DFT results

We ran vdW-DF-cx on TaNb3V (Cm) (remark: doubtful: it includes the strain energy of another functional's geometry) and found that its mixing energy relative to TaNb$_4$ and TaV$_4$ in the I4/m structure is 32.81 meV atom⁻¹.